Simulation summary

Calculations on gaseous MoCl4(OEt) (name: tetrachloro(ethoxo)molybdenum) with ωB97X-D3(BJ) yield a max. bond angle Cl-Mo-O of 120 degrees.